DFT results

We ran r2SCAN+rVV10//rev-vdW-DF2 on the elementary step *SiI3OC(CH3)(CHC(CH3)(O)) → *acac + *SiI3 over PtSi(011) (Si-terminated, cell with b < a < c) (acac: acetylacetonate) (remark: the same calculation in rev-vdW-DF2 missed its lab check; a lower, chelated state may have been missed; only an estimate, as no saddle converged) and found that its activation barrier from the adsorbed reactant is 1.27 eV.
We ran PBEsol on randomly placed Cu atoms on Al sites in CuAl [C2/m] (6.0 per 100 lattice sites, or 12% of the Al sites) and found that its shortest distance from Al to the nearest Al is 2.75 Å, its shortest distance from Al to the nearest Cu is 2.33 Å and its shortest distance from Cu to the nearest Cu is 2.37 Å.
When a peroxo defect of charge +2 arising from hole self-trapping in noncrystalline Ga-Zn oxide (Ga:Zn molar ratio 1:5) (charge +2, as a peroxide ion, with O bonded to Zn at 2.01 Å, Zn at 2.07 Å, Zn at 2.33 Å, and O bonded to Ga at 1.90 Å) is calculated with r2SCAN (remark: a learned potential made the glass; the holes would rather be in the valence band), the O-O bond length is 1.518 Å, the highest harmonic wavenumber of the defect's atoms, with the host held is 767 cm-1 and the mean Bader charge of that O is -0.70 e.
We ran r2SCAN on InP [F-43m] (in tension along [210], other stresses relaxed) and found that its distance between the In-P neighbours that the load stretches most (at 26.2% tensile strain) is 2.811 Å and its distance between the In-P neighbours that the load stretches most (at 27.5% tensile strain) is 2.816 Å.
When the gas-phase dissociation ZrH3(SH)⁺ (rearranged) → ZrH3 + SH⁺ is calculated with ωB97M-V//ωB97X-D3(BJ) (remark: not checked against measurements), the dissociation energy at 0 K is 6.29 eV.
We ran r2SCAN + Boltzmann transport with a constant mean free path on hexagonal Hf3Al3C5 [#194] (structure optimized with r2SCAN) (remark: not checked against measurements) and found that its transverse orbital magnetoresistance Δρ/ρ (averaged over three axes, with field times mean free path at 100 T nm) is 0.75 %, its transverse orbital magnetoresistance Δρ/ρ (averaged over three axes, with field times mean free path at 1000 T nm) is 46 %, its longitudinal orbital magnetoresistance Δρ/ρ (averaged over three axes, with field times mean free path at 100 T nm) is 0.016 % and its longitudinal orbital magnetoresistance Δρ/ρ (averaged over three axes, with field times mean free path at 1000 T nm) is 0.58 %.
When RuAl (CsCl prototype), Σ5 (310)[001] symmetric tilt GB, P on Ru site (substitutional at a Ru site 0.5 Å from the GB plane, one solute per 0.84 nm²) is calculated with r2SCAN (remark: not checked against measurements), the segregation energy from a substitutional site in bulk RuAl (negative if bound) is -0.56 eV.
When single Ni atom on freestanding graphene with an alternating N/O-substituted divacancy of 4 rim atoms (at the relaxed adatom position) is calculated with r2SCAN+rVV10 (remark: this method missed its lab check), the distance from the sheet's mid-plane is 0.00 Å.
When C substituting for one Si atom at a depth of 0.4 Å in Sc-terminated ScSi(010) (axes c < a < b) is calculated with rev-vdW-DF2, the height of C above the clean surface's top atoms is -0.87 Å, the displacement of C from the lattice site is 0.47 Å, the distance from C to the nearest Si is 2.10 Å, the Bader charge of C is -2.11 e and the largest displacement of a host atom is 0.21 Å.
When the reaction TiCl4* + AlCl2* → AlCl3* + TiCl3* on Al-terminated Al3Ti(110) is calculated with r2SCAN+rVV10//rev-vdW-DF2 (remark: the same calculation in rev-vdW-DF2 missed its lab check; may include the slab's own magnetism), the activation barrier from the separately adsorbed reactants is 0.33 eV.
We ran transition-state theory on ωB97M-V//r2SCAN+rVV10 on trimethoxy(propyl)silane adsorbed on methylated a-SiO2 slab modeling SiOCH, bearing 2.8 Si-CH3 groups and 1.4 OH groups per nm² (lateral cell area 1.45 nm², under 10 Pa of gas) (remark: not checked against measurements; one patch of a glass that a learned potential made; the slab may have a lower form) and found that its log10 of the equilibrium fractional coverage by the intact molecule, ignoring reactions (250 °C) is -6.3.
When the reaction N-H* + BCl3 → N-BCl2* + HCl on a-Si3N4 with 4.3 NH2/nm² and 4.3 NH/nm² (lateral cell area 1.16 nm², under 10 Pa of gas) is calculated with transition-state theory on optB88-vdW//r2SCAN+rVV10 (remark: r2SCAN+rVV10 missed its lab check on sticking probabilities; includes a surface proton's move; its edge-sharing tetrahedra may be unusually reactive; one patch of a glass that a learned potential made; the slab has a lower form), the Arrhenius activation energy of the reaction from the adsorbed state (250 °C) is 0.47 eV and the log10 of the rate constant of the reaction from the adsorbed state in s⁻¹ (250 °C) is 7.5.
We ran harmonic transition-state theory on optB88-vdW//rev-vdW-DF2 on the reaction RhCp(CO)* → Rh(CO)* + (Cp)* on Rh(211) (remark: the same calculation in rev-vdW-DF2 missed its lab check on barriers; the saddle has no imaginary mode on a rigid slab) and found that its log10 of the forward rate constant in s⁻¹ (200 °C) is 9.5, its log10 of the forward rate constant in s⁻¹ (300 °C) is 10.1, its log10 of the forward rate constant in s⁻¹ (400 °C) is 10.5 and its log10 of the backward rate constant in s⁻¹ (300 °C, per site at unit coverages) is 10.2.
When an O atom (of a hydroxyl; neighbours In at 2.18 Å (which has 5 O), In at 2.19 Å (5 O); H at 0.982 Å; 0.98 Å from the defect) at interstitial H (charge +1; as a hydroxyl; nearest metals In at 2.6 Å, In at 2.6 Å, In at 3.0 Å, In at 3.1 Å and In at 3.2 Å) in amorphous In-Ga-Zn-O (In:Ga:Zn = 10:1:1) (spectrum broadened by 1 eV, photon energies calibrated using the experimental ZnO peak) is calculated with LAK with a full core hole on r2SCAN geometries (remark: not checked against measurements; a learned potential made the glass; includes a lasting rearrangement of the glass), the peak cross-section of the O K-edge absorption (1st of 2 peaks) is 1.21 Mb and the peak cross-section of the O K-edge absorption (2nd of 2 peaks) is 1.04 Mb.
When a shorted PbTiO3 FeCAP (P4mm phase, (001) orientation) with RuO2-terminated SrRuO3(001) on both sides (film: 17 cation layers, termination: PbO, electrodes: SrRuO3 (cubic perovskite) strained to the film, model: abrupt single-domain) is calculated with TASK on r2SCAN+rVV10 geometries (remark: the same calculation in HSE06 missed its lab check; a band edge is near the Fermi level in r2SCAN+rVV10, so carriers may spill into the film), the electron barrier (interface that the polarization points away from) is 1.64 eV, the electron barrier (interface that the polarization points toward) is 0.14 eV, the hole barrier (interface that the polarization points away from) is 0.86 eV and the hole barrier (interface that the polarization points toward) is 2.36 eV.
When gaseous RuOCl3 (name: trichlorooxoruthenium) is calculated with ωB97X-D3(BJ), the Hirshfeld charge on the Ru atom is 0.66 e, the Hirshfeld charge on the O atom is -0.20 e, the least positive Hirshfeld charge on one Cl atom is -0.16 e, the most positive Hirshfeld charge on one Cl atom is -0.15 e, the Hirshfeld spin population on the Ru atom is 0.62 and the Hirshfeld spin population on the O atom is 0.20.
When an interstitial nitrogen atom in monoclinic indium gallium zinc oxide (InGaZnO4) [#10] (spin-1 center with charge +1 and pseudo-Cs symmetry, Ga/Zn row-ordered model) is calculated with DD-PBE0 on HSE06 geometries (remark: such values missed their lab check; this charge is never the stable one; not corrected for spin contamination; values under 150 MHz may be the supercell's), the zero-field splitting D (spin-spin part only) is 33730 MHz and the size of the zero-field splitting E (spin-spin part only) is 83 MHz.
We ran RPBE//rev-vdW-DF2 on the reaction H2O* → OH* + H* on Al/Ni-terminated NiAl(110) precovered with 10.7 O per nm² (0.94 nm² cell) (remark: the barrier may be too high, as the path starts above the reactants' lowest state; the surface itself rearranges; any barrier to entering the layer is left out) and found that its energy of the transition state relative to the gas-phase reactant is 0.46 eV.
We ran r2SCAN on an interstitial oxygen atom paired with an interstitial oxygen atom in zincblende SiGe [#216] (0 charge state in the ordered alloy) (remark: such values missed their lab check; one k-point can split like atoms by about 0.3 eV) and found that its initial-state Ge 2p binding-energy shift from the perfect crystal (one atom 2.1 Å from the defect's centre) is 0.09 eV, its initial-state Ge 2p binding-energy shift from the perfect crystal (one atom 2.9 Å from the defect's centre) is -0.36 eV, its initial-state Ge 2p binding-energy shift from the perfect crystal (one atom 3.0 Å from the defect's centre) is -0.37 eV, its initial-state Ge 2p binding-energy shift from the perfect crystal (one atom 3.1 Å from the defect's centre) is 0.16 eV, its initial-state Ge 2p binding-energy shift from the perfect crystal (mean over 2 atoms 4.3 Å from the defect's centre) is 0.01 eV and its initial-state Ge 2p binding-energy shift from the perfect crystal (one atom 5.6 Å from the defect's centre) is -0.25 eV.
We ran unimolecular rate theory on PBE0-D3(BJ) on gaseous CH3I (10 Pa in N2 diluent (100 Pa)) (remark: the same calculation in ωB97M-V missed its lab check on main-group rates) and found that its log10 of an upper bound on the total one-step unimolecular decomposition rate in s⁻¹ (100 °C) is -20.0, its log10 of an upper bound on the total one-step unimolecular decomposition rate in s⁻¹ (200 °C) is -13.4, its log10 of an upper bound on the total one-step unimolecular decomposition rate in s⁻¹ (300 °C) is -9.1, its log10 of an upper bound on the total one-step unimolecular decomposition rate in s⁻¹ (400 °C) is -6.1 and its temperature at which an upper bound on the total one-step unimolecular decomposition rate reaches 0.01 s⁻¹ is 620 °C.
We ran RPBE ΔSCF on r2SCAN+rVV10 geometries on a surface Co atom (bonded to H and 7 Si; 0.5 Å below the adsorbate-free surface's top heavy atom) beside adsorbed atomic H on bare CoSi2(111), ending in a Si-Co-Si trilayer (coverage 0.91 per nm²) (remark: its lab check passed, but had no case like this) and found that its core-level Co 2p3/2 binding-energy shift (relative to the substrate's own line) is -0.14 eV.
When adsorbed TaCl5 + adsorbed Al → adsorbed TaCl4 + adsorbed AlCl on Al-terminated Al3Ta(110) is calculated with optB88-vdW//rev-vdW-DF2 (remark: the same calculation in rev-vdW-DF2 missed its lab check; a lower path, on which other bonds change too, may exist), the activation barrier from the separately adsorbed reactants is 0.81 eV.
We ran r2SCAN on a Zn atom (bonded to 4 O; 3.46 Å from the defect) at an O vacancy (charge 0; the missing O was bonded to 1 In, 1 Ga and 2 Zn; nearest metals Ga at 1.6 Å, In at 1.7 Å, Zn at 2.4 Å, Zn at 2.5 Å and Zn at 3.5 Å) in amorphous In-Ga-Zn-O (In:Ga:Zn = 4:1:1) (remark: not checked against measurements; a learned potential made the glass; with the core hole its sign may differ) and found that its initial-state Zn 1s binding-energy shift (relative to its element's mean in the defect-free film) is 0.21 eV and its initial-state Zn 1s binding-energy shift (relative to the same atom without the defect) is 0.01 eV.
We ran r2SCAN+rVV10 on the etch step NF3(g) → F (on 1 Hf) + NF2 (on 1 Hf) (NF3 breaking its N-F bond) on clean (-111) facet of m-HfO2 (cell area 1.31 nm²) and found that its F-N distance at the transition state (a bond that the reaction breaks) is 1.85 Å and its lower bound on the transition state's imaginary frequency is 393 cm-1.